Calculated properties

Within DFT (r2SCAN), Cu2 Hf1 Pd5 (space group C2/m, monoclinic) is found to have a length of lattice vector a of 5.724 Å, a b-axis lattice constant of 5.724 Å and a lattice parameter c of 7.649 Å.
A palladium atom occupying a nickel lattice site (9-fold site) in As4 Hf2 Ni2 Pt2 Ti1 (space group Pm, monoclinic) (1 of 6 replaced) was studied in N12, where its DOS near EF (about ±0.4 eV) equals 0.383 states/eV per atom.
Within r²SCAN+D3(BJ), an arsenic atom occupying a nitrogen lattice site (next to 2 Ga and 2 In) in Al1 Ga2 In2 N5 (space group Cm, monoclinic) (1 of 25 replaced) is found to have a ΔE_sub of 2.62 eV.
A (10-10)-oriented surface of Al6 Fe1 Ge2 (space group P-62m, hexagonal) (film thickness 11.7 Å) was studied in hybrid DFT (HSE06), where its DOS near EF (about ±0.2 eV) equals 0.180 states/eV per atom.
V substituting for Ga in zinc-blende GaAs (space group F-43m) (1 in 16) was studied in DFT-PBEsol, where its ΔE_sub equals 1.42 eV.
Al2 Ga1 P1 Sb2 (space group Imm2, orthorhombic) was studied in DFT (r2SCAN), where its average volume per atom equals 26.0 A^3/atom.
Hf2 Si4 Ta3 (space group P21/c, monoclinic) was studied in GAM, where its DOS near EF (about ±0.4 eV) equals 0.353 states/eV per atom.
The (100) surface of Ba2HgSb2 (space group Cmc21) (7.3 Å film) was studied in DFT-PBEsol, where its electron affinity (EA) equals 3.12 eV.
Within r²SCAN+SOC, a tungsten atom occupying a tantalum lattice site (site 1 of 2) in C4 Si1 Ta2 Ti1 (space group P3m1, trigonal) (1 of 8 replaced) is found to have a ΔE_sub of 1.37 eV.
Within DFT (LDA), an aluminum atom occupying an indium lattice site in Zr2InN MAX phase (1 of 8 replaced) (remark: doubtful: it includes the strain energy of another functional's geometry) is found to have a ΔE_sub of 0.15 eV.
Within DFT (r2SCAN), a neutral zirconium-site vacancy in N1 O1 Zr6 (space group P-31c, trigonal) (vs. pure elements, 32 atoms/cell) is found to have a defect formation energy of 3.38 eV.
Within DFT-PBEsol, a (110)-oriented surface of Cr1 Mo1 (space group Fd-3m, cubic) (film thickness 8.5 Å) is found to have a mean nearest-neighbour distance of 2.444 Å, a slab thickness between the outermost nuclei of 6.356 Å and a shortest interatomic distance of 2.375 Å.
Au4Ag2Cd3 (space group C2/m) was studied in PET-OMAD-S (machine-learned potential), where its θD from elastic constants equals 175.5 K.
Ga3 Ni1 Sn2 Y3 (space group P-62m, hexagonal) was studied in HSE03, where its DOS near EF (about ±0.2 eV) equals 0.411 states/eV per atom.
Br1 F2 K3 (space group Immm, orthorhombic) was studied in DFT-PBEsol, where its VRH shear modulus G equals 10.87 GPa, its E_Hill equals 28.01 GPa, its Voigt-Reuss-Hill Poisson ratio ν_VRH equals 0.289, its polycrystalline longitudinal elastic wave velocity vl equals 3.739 km s⁻¹ and its vt (polycrystal) equals 2.037 km s⁻¹.
Within DFT-PBEsol, a (100)-oriented surface of Rh1 Sn2 Sr1 Zn1 (space group P4/nmm, tetragonal) (film thickness 4.6 Å) is found to have a vacuum work function of 3.46 eV.
Ta8W (space group I4/mmm) was studied in DFT (r2SCAN), where its DOS near EF (about ±0.4 eV) equals 1.161 states/eV per atom.
A (010)-oriented surface of Cd1 Hg4 Se1 Te4 (space group Imm2, orthorhombic) (film thickness 6.8 Å) was studied in DFT (LDA), where its electron affinity (EA) equals 4.52 eV.
Within r²SCAN+D3(BJ), a silicon atom occupying an aluminum lattice site in Al2 O9 Sn1 Sr3 (space group P-3m1, trigonal) (with 25% silicon) (remark: doubtful: the average over energy may be far from the value at the Fermi level itself, and can even change the other way) is found to have a DOS near EF (about ±0.4 eV) of 0.474 states/eV per atom.
A (100)-oriented surface of Co3 Ni3 Pd1 (space group I4mm, tetragonal) (film thickness 5.0 Å) was studied in WC, where its net magnetic moment μ equals 1.15 μB per atom.
Within HISS, a (010)-oriented surface of B1 S5 Y6 (space group C2/m, monoclinic) (film thickness 11.6 Å) is found to have a vacuum work function of 2.23 eV.
Within DFT-PBEsol, a (11-20)-oriented surface of La2 Sb1 Se1 (space group R-3m, rhombohedral) (film thickness 4.4 Å) is found to have a surface energy per unit area of 0.93 J/m².
A (110)-oriented surface of Ag1 Co1 Cu4 (space group P4mm, tetragonal) (film thickness 3.7 Å) was studied in PBEsol+DMFT, where its maximum long-time d-shell magnetic moment in the paramagnetic phase equals 1.675 μB and its highest instantaneous on-site magnetic moment of the d electrons equals 1.863 μB.
A neutral Ni vacancy in LaNiSiN (space group P4/nmm) (32-atom cell) was studied in PBEsol+DMFT, where its maximum long-time d-shell magnetic moment in the paramagnetic phase equals 0.063 μB and its highest instantaneous on-site magnetic moment of the d electrons equals 0.992 μB.
The (010) surface of Bi3AsS3 (space group P21/m) (8.2 Å film) was studied in DFT-PBEsol, where its valence band maximum below the vacuum level equals 4.95 eV.
A neutral nickel-site vacancy in As1 Ni2 Y5 (space group Fmmm, orthorhombic) (vs. pure elements, 32 atoms/cell) was studied in PET-OMat-S (machine-learned potential), where its defect formation energy equals 1.47 eV.
A (110)-oriented surface of Ag1 Mg1 Pd1 Zr1 (space group F-43m, cubic) (film thickness 4.6 Å) was studied in DFT (r2SCAN), where its DOS near EF (about ±0.2 eV) equals 0.908 states/eV per atom.
A (100)-oriented surface of Pt1 Si2 (space group Pnnm, orthorhombic) (film thickness 11.3 Å) was studied in TM, where its theoretical band-gap energy equals 0.00 eV.
Within DFT-PBEsol, a (100)-oriented surface of Ni4 Sb2 Y1 (space group P42/mnm, tetragonal) (film thickness 3.7 Å) is found to have a DOS near EF (about ±0.2 eV) of 1.377 states/eV per atom.
Within DFT (LDA), Cr1 Mo1 O8 Sr4 (space group Cmmm, orthorhombic) is found to have a DOS near EF (about ±0.4 eV) of 0.295 states/eV per atom, a spin polarisation near the Fermi level of -58.52 % and a highest spin magnetic moment among all atomic sites of 2.276 μB.
Within DFT-PBEsol, Mg1 Sc2 Se1 (space group R-3m, rhombohedral) (remark: without LO-TO splitting) is found to have a highest optical phonon frequency at Γ of 278 cm^-1.
A freestanding sheet of Pt1 Se8 Sn1 V2 (space group C2/m, monoclinic) (1-layer slab) was studied in rVV10, where its mean nearest-neighbour distance equals 2.572 Å, its vertical height h between the lowest and highest atoms equals 3.089 Å, its length of lattice vector a equals 7.224 Å and its b-axis lattice constant equals 12.98 Å.